* InGaZnO4 (amorphous), Zn atom (bonded to 4 O; 2.33 Å from the defect) at interstitial H (charge -1; as H on metal; nearest metals Ga at 1.8 Å, In at 2.0 Å, Zn at 2.3 Å, Ga at 2.9 Å and In at 3.2 Å): LAK on r2SCAN geometries (remark: such values missed their lab check; a learned potential made the glass; usually not the lowest form at this charge; includes a lasting rearrangement of the glass) quadrupole coupling C_Q of ⁶⁷Zn -17.7 MHz